monoclinic ZrTi$_2$SnS$_8$ (zirconium titanium tin sulfide) (space group No. 10) was studied in HSE06+D3(BJ), where its computed band gap equals 0.73 eV.
Within PET-OMat-S (machine-learned potential), cubic Mg-Ag-Ni-Al compound MgAgNiAl (space group No. 216) is found to have a volume of 15.0 Å³ per atom.